DFT results

| Compound | Case | Method | Remark | ΔEB(Zn 2p) with respect to the pristine-film Zn average [eV] |
|---|---|---|---|---|
| a-InGaZnO₄ cooled at a rate of 270 × 10¹² K/s | Zn atom (neighbours O at 1.91, 1.97, 1.98, 2.16 and 2.47 Å; nearest metal In at 2.99 Å), pristine, quenched model 1 | LAK ΔSCF on r²SCAN geometries | not checked against measurements; a learned potential made the glass | 0.32 |